compound; symmetry; functional; result
magnesium antimonate (MgSb2O6); P-31m; r²SCAN; "shear modulus 70 GPa; Young's modulus 178 GPa"
Ba5OS4; I4; BSE on r2SCAN; "linear dichroism of the O K edge 1.02 Mb; depth of the O K edge's first peak under the conduction band by the Bethe-Salpeter equation -0.4 eV"
CdSiN2; Pna21; r2SCAN+rVV10; "shear modulus 96 GPa; Young's modulus 248 GPa"
SnZnMgO4; P4122; r²SCAN; "shear modulus 75 GPa; Young's modulus 194 GPa"